Calculated properties

ZrHf3O8 (P-4m2) by r²SCAN (remark: doubtful: it includes the strain energy of another functional's geometry) → E_form -3.9 eV/atom
ZrHf5N6 (P2/m) by DFT-LDA (remark: doubtful: it includes the strain energy of another functional's geometry) → E_form -2.4 eV/atom